First-principles data

1. PtZr3Se8 (P-3m1), under 3 GPa pressure: r2SCAN+D3(BJ) dilatation ΔV/V -6.931 %
2. Ag4Pd2Ba (I4/mmm): SOGGA (remark: without LO-TO splitting) maximum zone-center phonon frequency (no LO-TO splitting) 197 cm-1
3. Ga4Zn2Ca (I4/mmm): PET-MAD-S 1.6 (machine-learned potential) average volume per atom 18 Å3/atom
4. Al2Ag2SSe3 (C2): DFT (LDA) formation energy from the elements -0.6 eV atom⁻¹
5. PbCa2Cl6 (C2/m), keeping the Ca2PbBr6 lattice: hybrid DFT (HSE06) calculated E_g^dir 5.026 eV
6. AuNiSb (F-43m): DFT (LDA) average volume per atom 17 Å3/atom
7. TiIrGe (P-6m2), +1.5% uniaxial strain along [0001]: PET-OMat-S (machine-learned potential) lowest optical phonon frequency at Γ (imaginary shown as negative) 103.3 cm-1
8. SnPb2MgS4 (P2/m): hybrid DFT (HSE06) average volume per atom 24 Å3/atom